DFT results

formula	symmetry	functional	result
monoclinic Sr2TaMoO6	P21/c, no. 14	r2SCAN+U	⟨q_Bader⟩(Sr) 1.63 e; ⟨q_Bader⟩(Ta) 2.97 e; ⟨q_Bader⟩(Mo) 1.99 e; ⟨q_Bader⟩(O) -1.37 e
trigonal Cr2Se3	P-31c, no. 163	r²SCAN	⟨q_Bader⟩(Cr) 1.25 e; ⟨q_Bader⟩(Se) -0.84 e
Na3TiF8	Cmcm	r²SCAN	⟨q_Bader⟩(Na) 0.92 e; ⟨q_Bader⟩(Ti) 2.55 e; ⟨q_Bader⟩(F) -0.66 e
hexagonal SrMg3Ir2	P6/mmm, no. 191	r²SCAN	⟨q_Bader⟩(Sr) 1.33 e; ⟨q_Bader⟩(Mg) 1.44 e; ⟨q_Bader⟩(Ir) -2.82 e
Sr5Rh2Ag2	Cmce	r²SCAN	⟨q_Bader⟩(Sr) 1.24 e; ⟨q_Bader⟩(Rh) -1.83 e; ⟨q_Bader⟩(Ag) -1.26 e
orthorhombic Ti3VZn4	Pmmm, no. 47	r²SCAN	⟨q_Bader⟩(Ti) 1.02 e; ⟨q_Bader⟩(V) 0.52 e; ⟨q_Bader⟩(Zn) -0.89 e
L21 Pd2ZrSn	-	r²SCAN	⟨q_Bader⟩(Pd) -0.92 e; ⟨q_Bader⟩(Zr) 1.69 e; ⟨q_Bader⟩(Sn) 0.14 e
Y4Ni2Ga5	P2/m	r²SCAN	⟨q_Bader⟩(Y) 1.57 e; ⟨q_Bader⟩(Ni) -1.14 e; ⟨q_Bader⟩(Ga) -0.80 e
monoclinic Ca2Pd3Bi2	C2/m, no. 12	r²SCAN	⟨q_Bader⟩(Ca) 1.40 e; ⟨q_Bader⟩(Pd) -0.68 e; ⟨q_Bader⟩(Bi) -0.37 e
orthorhombic Sr3CrN4	Pmn21, no. 31	r²SCAN	⟨q_Bader⟩(Sr) 1.47 e; ⟨q_Bader⟩(Cr) 1.81 e; ⟨q_Bader⟩(N) -1.55 e
cubic EuMgRuH6	F-43m, no. 216	r²SCAN	⟨q_Bader⟩(Eu) 1.44 e; ⟨q_Bader⟩(Mg) 1.69 e; ⟨q_Bader⟩(Ru) -0.14 e; ⟨q_Bader⟩(H) -0.50 e
tetragonal SrNi4Si6	I-42m, no. 121	r²SCAN	⟨q_Bader⟩(Sr) 1.27 e; ⟨q_Bader⟩(Ni) -0.55 e; ⟨q_Bader⟩(Si) 0.15 e
rhombohedral Pd3AuBi8	R-3, no. 148	r2SCAN+rVV10	⟨q_Bader⟩(Pd) -0.54 e; ⟨q_Bader⟩(Au) -0.69 e; ⟨q_Bader⟩(Bi) 0.29 e
hexagonal CaLaPt8B2	P6/mmm, no. 191	r²SCAN	⟨q_Bader⟩(Ca) 1.46 e; ⟨q_Bader⟩(La) 1.77 e; ⟨q_Bader⟩(Pt) -0.49 e; ⟨q_Bader⟩(B) 0.36 e
rhombohedral LiPm2FeO6	R-3, no. 148	r2SCAN+U	⟨q_Bader⟩(Li) 0.90 e; ⟨q_Bader⟩(Pm) 2.22 e; ⟨q_Bader⟩(Fe) 1.99 e; ⟨q_Bader⟩(O) -1.22 e
LaMgCu2	Pmmn	r²SCAN	⟨q_Bader⟩(La) 1.27 e; ⟨q_Bader⟩(Mg) 1.31 e; ⟨q_Bader⟩(Cu) -1.29 e
tetragonal Co4PdPt4	I4/mmm, no. 139	r²SCAN	⟨q_Bader⟩(Co) 0.42 e; ⟨q_Bader⟩(Pd) -0.03 e; ⟨q_Bader⟩(Pt) -0.42 e
Cr2Cu3Sb4	P63/mmc	r²SCAN	⟨q_Bader⟩(Cr) 0.64 e; ⟨q_Bader⟩(Cu) -0.01 e; ⟨q_Bader⟩(Sb) -0.31 e
triclinic Bi4O5F2	P-1, no. 2	r²SCAN	⟨q_Bader⟩(Bi) 1.94 e; ⟨q_Bader⟩(O) -1.24 e; ⟨q_Bader⟩(F) -0.80 e
orthorhombic Sr5SiSb2	Pnma, no. 62	r2SCAN+rVV10	⟨q_Bader⟩(Sr) 1.33 e; ⟨q_Bader⟩(Si) -2.45 e; ⟨q_Bader⟩(Sb) -2.09 e
monoclinic Sr2BiPoO6	P21/c, no. 14	r²SCAN	⟨q_Bader⟩(Sr) 1.63 e; ⟨q_Bader⟩(Bi) 2.08 e; ⟨q_Bader⟩(Po) 2.46 e; ⟨q_Bader⟩(O) -1.30 e
tetragonal TaNbMnRu	P4mm, no. 99	r²SCAN	⟨q_Bader⟩(Ta) 0.96 e; ⟨q_Bader⟩(Nb) 0.90 e; ⟨q_Bader⟩(Mn) -0.63 e; ⟨q_Bader⟩(Ru) -1.23 e
tetragonal AgAu4Zn5	P4/mmm, no. 123	r²SCAN	⟨q_Bader⟩(Ag) -0.24 e; ⟨q_Bader⟩(Au) -0.64 e; ⟨q_Bader⟩(Zn) 0.56 e
orthorhombic Ru3B	Cmcm, no. 63	r²SCAN	⟨q_Bader⟩(Ru) 0.03 e; ⟨q_Bader⟩(B) -0.08 e